compound; space group; case; functional; remark; result
α-cristobalite SiO2(101) with 4.9 single silanols per nm²; -; band of the antisymmetric Si-O stretch of O bonded to two Si (one mode per cell) at the reacting site before the step O-SiMe3* + HfCl4 → O-HfCl3* + SiMe3Cl (earlier: SiMe3(NMe2) binds at O-H and loses NMe2 as HNMe2), 1.6 nm² cell; r²SCAN+rVV10; not checked against measurements; per-cell infrared absorption intensity for light polarized normal to the surface 350 km/mol
V_O with added H near the a-HfO2/a-Al2O3 interface; -; z = 1.9 Å into amorphous HfO2, with z = 0 at interface 1; HSE06 hybrid DFT; "one site in one model; this method missed its lab check"; a_iso (177Hf, atom with the most spin, q = 0) 215.7 MHz
indium gallium oxide (amorphous, 1 In per 2 Ga); -; "O atom (bonded to 3 Ga; 3.14 Å from the defect) at interstitial H (charge +1; as a hydroxyl; nearest metals Ga at 2.2 Å, Ga at 2.4 Å, Ga at 2.5 Å, In at 2.9 Å and Ga at 3.3 Å)"; r2SCAN meta-GGA; "not checked against measurements; a learned potential made the glass; without the cell's charged background, about 0.2 eV higher per unit of positive charge; with the core hole its sign may differ"; "O 1s binding energy shift in the initial-state approximation, relative to the O mean in the pristine film 0.04 eV; initial-state chemical shift of the O 1s XPS binding energy from the same atom's defect-free value 0.03 eV"
aqueous H2O attack, assisted by H3PO4, on the Si-O bond of the Si(CH2Cl)(CH3)2-OSiH3 cluster (silylated oxide or low-k film model); -; with 3 extra water molecules treated explicitly, 1 mol L⁻¹ etchant, direct pathway involving no adduct; ωB97M-V/SMD//B3LYP-D4; this method missed its lab check; "effective activation Gibbs energy at 25 °C (maximum rise above the lowest preceding minimum, reactants included) 103.6 kJ/mol; log10(k_Eyring/s⁻¹) per bond at 25 °C with 1 mol/L etchant -5.4; decimal logarithm of the second-order Eyring rate coefficient per bond in dm³ mol⁻¹ s⁻¹ at 25 °C and infinite dilution -5.4"
2H-WSe2; P6_3/mmc; pair made of a nitrogen dopant on a selenium site and an oxygen dopant on a selenium site (NSe–OSe), 2H polytype, at the measured lattice, charge -1, C3v symmetry, local vibrational mode: the 5th highest of 5, mostly of atoms other than the defect's N and O, degenerate, in a phonon gap; r2SCAN meta-GGA; its lab check passed, but had no case like this; mode frequency (harmonic) 153 cm⁻¹
lone Sn adatom on stepped Cu(111) at the B step (triangular microfacet); -; -; transition-state theory on r²SCAN+rVV10; this method missed its lab check on barriers; "Γ_hop per path for step descent at 25 °C 380 s⁻¹; Γ_hop per path for step descent at 100 °C 30000 s⁻¹; Γ_hop per path for step descent at 250 °C 4.4e+06 s⁻¹; Γ_hop per path for step descent at 400 °C 7e+07 s⁻¹"
beta-Ga2O3; C2/m; Al on Ga's site next to a vacancy of O, on the Ga site with 6 O neighbours at a mean 2.00 Å and the O site with 3 Ga neighbours at a mean 1.87 Å, net spin 1 μB at charge +1 and 0 μB at charge 0, in a metastable form at charge +1; DD-r²SCAN; "one charge is never the lowest (negative U); the pair isn't bound at some charges; the host also self-traps holes; such barriers missed their lab check, and real ones can be far lower"; "classical activation energy for hole capture at charge 0, from the CC diagram 0.55 eV; non-radiative hole-capture barrier by Marcus theory, starting from charge state 0 0.32 eV"
wurtzite gallium mononitride; P6_3mc; Ga-site Tc, charge +2, spin 1, about C3v symmetry, nucleus: Ga with 4 N at 1.92 to 2.04 Å, 3.21 Å from the atom with the most spin, mean of 3 alike; HSE06 hybrid DFT; the isotropic part lacks core polarization; "⁶⁹Ga A-tensor eigenvalue of least magnitude 28.6 MHz; intermediate-magnitude principal value of the ⁶⁹Ga hyperfine tensor 28.8 MHz; ⁶⁹Ga A-tensor eigenvalue of largest magnitude 38.9 MHz"
Al1 Sb1; -; oxygen in an interstitial position (O_i), electrically neutral; PBEsol (partly with r²SCAN force constants) + T-matrix and Boltzmann transport; "the same calculation in r2SCAN missed its lab check; from a small supercell, whose images affect the defect strongly; rough, as an atom is too loosely held to be harmonic"; "lattice thermal conductivity κ_L (300 K, 1e17 defects/cm³) 40.7 W/(m K); lattice thermal conductivity (LTC) with 1 × 10^18 defects/cm^3 at T = 300 K 40.1 W/(m K); lattice thermal conductivity at 300 K for a defect concentration of 1 × 10¹⁹ cm⁻³ 36.0 W/(m K); phonon thermal conductivity at 300 K and a defect density of 1 × 10²⁰ cm⁻³ 22.2 W/(m K); lattice thermal conductivity κ_L (300 K, 1e21 defects/cm³) 8.67 W/(m K)"
the aqueous cleavage of the In-P bond of In(OH)2(H2O)-PH2 (a cluster model of InP) by HF; -; 4 further explicit waters, etchant at 1 mol/L, an alternative to the lowest path found, a path on which the metal first binds the new group; ωB97M-V/C-PCM//B3LYP-D4; "this method missed its lab check; the metal has fewer neighbors than in many solids, so may react far more easily than its film; the metal may hold too few waters; ωB97M-V's barriers on metals are below measured ones"; effective activation Gibbs energy at 25 °C (maximum rise above the lowest preceding minimum, reactants included) 101.0 kJ/mol
baddeleyite-type HfO2; -; pair made of a sulfur dopant on an oxygen site and a tin dopant on a hafnium site (SO–SnHf), charge -1, spin 1/2, on the O site with 3 Hf at a mean 2.08 Å, about C1 symmetry, nucleus: O with 3 Hf at 2.07 to 2.12 Å, 5.01 Å from the atom with the most spin; r²SCAN on HSE06 geometries; this charge is never the stable one; integrated spin magnetization in the atom's Voronoi volume 0.028 electrons
uncovered (110) face of molybdenum; -; O atom (bonded to C and Hf) of intact adsorbed Hf(OEt)4, coverage 0.65 × 10¹⁴ cm⁻²; r²SCAN ΔSCF on r²SCAN+rVV10 geometries; not checked against measurements; "core-level O 1s binding-energy shift (relative to O bonded to C and Hf in gaseous Hf(OEt)4, a mean over 4 such atoms, after adding the adsorbate-free surface's work function) -0.61 eV; initial-state part of the O 1s shift (relative to O bonded to C and Hf in gaseous Hf(OEt)4, a mean over 4 such atoms, after adding the adsorbate-free surface's work function) 1.27 eV; final-state (screening) part of the O 1s shift (relative to O bonded to C and Hf in gaseous Hf(OEt)4, a mean over 4 such atoms, after adding the adsorbate-free surface's work function) -1.88 eV"
N1 Ta2; P-3m1; freestanding 1.15-nm-diameter nanowire oriented along the [2-1-10] direction, modeled as a periodic Ta16N8 cell of 24 atoms; r2SCAN meta-GGA; "not checked against measurements; magnetic here, unlike the bulk, perhaps spuriously"; "energy ΔE above the bulk crystalline phase (T = 0 K) 0.897 eV/atom; excess energy per unit nominal surface area at 0 K 3.10 J/m²"
H-saturated diamond(100)-(2×1) dimer rows, one H per dimer atom; -; etch step (*C)2(*CH)CH + O(g) → (*C)2(*CH)C• + OH(g) (O• taking H), A = 1.01 nm² per surface cell; ωB97M-V//r²SCAN+rVV10; "r2SCAN+rVV10 missed its lab check on barriers; a spin crossing wasn't calculated; no saddle was found; other bonds change too; semilocal DFT tends to lower or remove radicals' barriers"; overall barrier including desorption (largest rise from any state to a later one) 0.92 eV
borophosphosilicate glass (BPSG) with 3 B and 2 P atoms per 14 Si atoms (Si28B6P4O75 cell); -; reaction Si-O + H2S → Si-SH + H-O of one molecule with one Si-O bond, representative scissile bond of 1.62 Å, attacked Si center 4-fold coordinated by O, departing O 2-fold by Si with a bond angle of 136°; PBE0-D3(BJ) on r²SCAN+rVV10 geometries; "the same calculation in r2SCAN+rVV10 missed its lab check on reaction energies; the glass is a bond-switching model"; E(product) − E(empty glass) − E(free molecule) 1.16 eV
Al3 Sc1; Pm-3m; fluorine atoms inserted at random interstitial positions, concentration of 2.9 per 100 host sites; DFT (PBEsol); the interstitials may not be on their most stable site; DOS at E_F 0.34 states/(eV atom)